First-principles data

| Compound | Symmetry | Case | Functional | Remark | Result |
|---|---|---|---|---|---|
| Au7Mn | I4/mmm, #139 | neutral antisite Mn on the Au sublattice (Mn_Au) (site 2 of 3), 32-atom cell | PBEsol+DMFT | - | largest lasting moment of a d shell in the paramagnet 3.912 μB; largest instantaneous moment of a d shell 3.995 μB |
| famatinite-type Cu3AsSe4 | - | - | r2SCAN+SOC | - | density of states within about 0.4 eV of the Fermi level 0.343 states/eV per atom |
| SiTe | C2, #5 | two-dimensional (2D) nanosheet, 2 layers | HSEsol | doubtful: this k-mesh is coarse for a metal | ionization energy 4.51 eV |
| Zn2HgMgTe4 | I-42m, #121 | - | PET-OMat-S+D3(BJ) (machine-learned potential) | - | bulk modulus 43 GPa |
| Al3InP2SbAs | Cm, #8 | - | rSCAN | doubtful: it includes the strain energy of another functional's geometry | energy of formation -0.50 eV/atom |
| CdMgSSe(1 1 0) slab | P4/mmm, #123 | 13.6 Å film | HSE06 | - | computed smallest direct gap 1.617 eV |
| θ-Al2Cu | I4/mcm | (101) surface, 9.4 Å film | r2SCAN | - | density of states within about 0.2 eV of the Fermi level 0.372 states/eV per atom |
| Al4Cu6NiCo | C2/m, #12 | - | PBEsol | - | density of states within about 0.4 eV of the Fermi level 0.585 states/eV per atom; spin polarisation near the Fermi level -34.29 %; largest spin moment on one atom 1.579 μB; energy of mixing from NiCu3Al2 and CoCu3Al2 in the P-3m1 structure 5.289 meV/atom |